When a (11-21) slab of Ru2IrO6 (ruthenium iridium oxide) in P321, #150 is calculated with the study of adsorption in BEEF-vdW (on RPBE's structures), the BEEF-vdW ensemble uncertainty in the H adsorption energy is 0.18 eV, the BEEF-vdW ensemble uncertainty in the S adsorption energy is 0.22 eV and the BEEF-vdW error estimate for the adsorption energy of hydrogen relative to that of sulfur is 0.16 eV.